First-principles data

According to r2SCAN+rVV10 shifted to the HSE06 gap, BaSb2Te4 (space group Fdd2, #43) has a refractive index extrapolated to infinite wavelength of 3.58, an electronic contribution to the dielectric constant of 12.8, a refractive index at a wavelength of 589 nm of 4.67, a Δn (long-wavelength limit) of 0.572, a birefringence Δn at 589 nm of 0.772 and a direct-transition absorption onset at α = 1 × 10⁴ cm⁻¹ of 1.62 eV.
At the r2SCAN+rVV10 level, Ba2AlSnSe5 (space group Cmc21, #36) shows an average Ba Bader charge of 1.45 e, an average Al Bader charge of 2.19 e, an average Sn Bader charge of 1.12 e and an average Se Bader charge of -1.24 e.
At the r2SCAN meta-GGA level, Sr3CaAu4 (space group Im-3m) shows an interband ε_2 at 3 eV of 8.4 and an interband ε_2 at 5 eV of 5.2.
According to HSE06 hybrid DFT, K3Tl2AgCl6 (space group C2/m) has a calculated smallest valence-to-conduction band separation at the same k-point of 4.69 eV, a bandgap calculated with spin–orbit coupling (SOC) of 4.49 eV and a calculated SOC-corrected minimum direct gap of 4.51 eV.